Simulation summary

At the r2SCAN level, GeS (germanium monosulfide) in P2_13 shows a magnetization M of 0.00 μB per atom.
At the r2SCAN level, HgCd2ZnO4 in Pc shows a magnetization M of 0.00 μB per atom.
According to r2SCAN+D4, TaWSe4 in P-3m1 has a magnetization M of 0.00 μB per atom.
At the r2SCAN level, Nb5S4 in I4/m shows a magnetization M of 0.00 μB per atom.
According to r2SCAN+rVV10, CsCa2NH2 in P-3m1 has a magnetization M of 0.00 μB per atom.
According to r2SCAN, LiTi3O4 in I4/mmm (remark: the magnetic order is undecided) has a magnetization M of 0.04 μB per atom.
According to r2SCAN, Cu2CdGaO4 in I-42m (remark: the magnetic order is undecided) has a magnetization M of 0.00 μB per atom.
According to r2SCAN+rVV10, RbPbCl3 (rubidium lead trichloride) in Pnma has a magnetization M of 0.00 μB per atom.
At the r2SCAN level, NaLiMgZn2Sn2S8 in P-4 shows a magnetization M of 0.00 μB per atom.
According to r2SCAN+rVV10, CdZnTe2 in I-42d has a magnetization M of 0.00 μB per atom.
At the r2SCAN level, Na2BiSbO6 in R3 shows a magnetization M of 0.00 μB per atom.
At the r2SCAN level, Re4CN in P-6m2 shows a magnetization M of 0.00 μB per atom.
At the r2SCAN+U level, Al7VO12 in R3 shows a magnetization M of 0.00 μB per atom.
When SrRuO3 (Pnma) is measured, the saturation moment per atom is 0.28 μB (orthorhombic perovskite). At the r2SCAN level, orthorhombic perovskite SRO shows a magnetization M of 0.40 μB per atom.
At the r2SCAN+rVV10 level, CdZnP4 in P4_1 shows a magnetization M of 0.00 μB per atom.
At the r2SCAN+rVV10 level, AgZnBeAlTe4 in Pc shows a magnetization M of 0.00 μB per atom.
At the r2SCAN level, Gd3ScO6 in Cmc21 (remark: the magnetic order is undecided) shows a magnetization M of 0.00 μB per atom.
According to r2SCAN, Na10TaGaP6 in Pc has a magnetization M of 0.00 μB per atom.
According to r2SCAN, MgNi2Pt9Zn4 in Pmmm has a magnetization M of 0.00 μB per atom.
At the r2SCAN+rVV10 level, Nb6Hg2Zn in I4/mmm shows a magnetization M of 0.00 μB per atom.
According to r2SCAN+U+rVV10, LiCuO2 in P2_1/m has a magnetization M of 0.00 μB per atom.
At the r2SCAN level, HfTa2Co2CuInSn2 in P3m1 shows a magnetization M of 0.00 μB per atom.
At the r2SCAN level, Y2S3 (yttrium sulfide) in Pnma shows a magnetization M of 0.00 μB per atom.
At the r2SCAN+rVV10 level, Cd4TeS3 in R3m shows a magnetization M of 0.00 μB per atom.